Formula	Symmetry	Theory	Total magnetic moment per atom [μ_B/atom]
tetragonal Cr2 Ga4 Sc1	I4/mmm, no. 139	PBEsol+SOC	0.07